Calculated properties

KScTe4 (space group P4/nbm) was studied in hybrid DFT (HSE06), where its formation energy per atom equals -0.96 eV/atom. Within TM, a (110) slab of half-Heusler HfRuSb (4.4 Å slab) (remark: doubtful: it includes the strain energy of another functional's geometry) is found to have a surface energy of 1.77 J/m2. Copper at the iron position (CuFe) in KFeAs (space group P4/nmm) (1 out of 8) was studied in DFT (r2SCAN) (remark: doubtful), where its total magnetic moment per cell equals 16.43 Bohr magnetons and its highest spin magnetic moment among all atomic sites equals 2.513 Bohr magnetons. In2BiSb3 (space group P-6m2) was studied in DFT (r2SCAN) (remark: doubtful: the k-mesh, or the interpolation on it, may be too coarse), where its lattice parameter a equals 5.619 Å and its c equals 6.316 Å. A neutral platinum vacancy (VPt) (site 3 of 5) in Ti3CrPt12 (space group P4/mmm) (cell size N_atoms = 32) was studied in MS1, where its average DOS within approximately ±0.4 eV of the Fermi level equals 0.557 states/eV per atom, its DOS spin polarization near EF equals 29.59 %, its total magnetic moment per cell equals 7.055 Bohr magnetons and its highest spin magnetic moment among all atomic sites equals 3.397 Bohr magnetons. Within rMS-RPBEl, silver at the lead position (AgPb) (site 2 of 3) in Pb3TiO5 (space group P2_1) (16.7% Ag-doped) is found to have a total magnetic moment per cell of 0.999 Bohr magnetons and a highest spin magnetic moment among all atomic sites of 0.421 Bohr magnetons. Within TASK, bromine at the fluorine position (BrF) (site 1 of 3) in a sheet of In3SeF7 (1 out of 21) (remark: doubtful) is found to have an electron affinity (EA) of 3.13 eV. scheelite-type CaMoO4 (space group I41/a) was studied in rev-vdW-DF2 (remark: doubtful: it includes the strain energy of another functional's geometry), where its formation energy per atom equals -2.77 eV/atom. Experimentally, it has a formation enthalpy of -1544.6 kJ/mol (298 K). Within DFT-PBEsol, a (010)-oriented film of AuAg4Sn (slab thickness of about 9 Å, surface indexed in the ordered cell) is found to have an average DOS within approximately ±0.2 eV of the Fermi level of 0.355 states/eV per atom. Within hybrid DFT (HSE06), bromine at the sulfur position (BrS) (site 3 of 3) in La3AgSnS7 (space group P6_3) (1 out of 28) (remark: doubtful: a missing or small moment may come from starting with too little spin, or none) is found to have a calculated width of the largest electronic gap close to EF of 2.493 eV and a calculated ε(lowest unoccupied) − ε(highest occupied) of 0.000 eV. Within DFT-PBEsol, Ga5As3Se3 (space group Pmm2) is found to have a bulk elastic modulus of 47 GPa. A (001) slab of Au3Ag7 (space group C2/m) (14.3 Å slab) was studied in DFT-PBEsol, where its vacuum work function equals 4.57 eV. Within hybrid DFT (HSE06), cadmium at the nickel position (CdNi) in barium nickel trioxide (space group P6_3mc) (1 out of 6) is found to have a calculated width of the largest electronic gap close to EF of 1.693 eV, a calculated ε(lowest unoccupied) − ε(highest occupied) of 1.412 eV, a total magnetic moment per cell of 2 Bohr magnetons and a highest spin magnetic moment among all atomic sites of 0.304 Bohr magnetons. Within hybrid DFT (HSE06), CoPdNi4B2 (space group Pm) is found to have an average DOS within approximately ±0.4 eV of the Fermi level of 0.385 states/eV per atom, a DOS spin polarization near EF of -20.90 % and a highest spin magnetic moment among all atomic sites of 2.225 Bohr magnetons. Within MS0, MgScPtAu (space group F-43m) (remark: doubtful: it includes the strain energy of another functional's geometry) is found to have a formation energy per atom of -0.99 eV/atom. Within DFT (r2SCAN), HfZr7S4 (space group P-3m1) (middle pair) is found to have an average DOS within approximately ±0.4 eV of the Fermi level of 0.467 states/eV per atom and an energy change ΔE on forming the pair from isolated defects of -0.004 eV. Within r2SCAN+SOC, Sb substituting for Sn (next to 3 Ge and 1 Sn) in Sn3Ge3Si2 (space group Pm) (1 in 12) (remark: doubtful: it includes the strain energy of another functional's geometry) is found to have a substitution energy of 0.56 eV. MoFe2Al (space group Fm-3m) was studied in MGGAC (remark: not the ground state; doubtful), where its magnetic moment equals 0.78 μ_B/atom. FePtMn6 (space group P-6m2) was studied in PET-OMat-S (machine-learned potential), where its bulk elastic modulus equals 89 GPa. Within AM05, AuSi15C16 (space group Cm) (remark: doubtful: the moment doesn't fit the electron count, so bands are partly filled on this k-mesh) is found to have a highest spin magnetic moment among all atomic sites of 0.508 Bohr magnetons. Within hybrid DFT (HSE06), the (100) surface of RbCuO2 (space group C2/c) (15.9 Å film) is found to have a calculated lowest direct band-gap energy E_dir of 2.320 eV. Within MACE-MPA-0 (machine-learned potential), Zn2GeO4 (space group R-3) is found to have a formation energy per atom of -1.72 eV/atom. Within MACE-MPA-0 (machine-learned potential), Sc4RhPd2Ga (space group R-3m) is found to have a bulk elastic modulus of 96 GPa. SrAgSi (space group P63/mmc) was studied in MS-PBEl, where its average DOS within approximately ±0.4 eV of the Fermi level equals 0.635 states/eV per atom.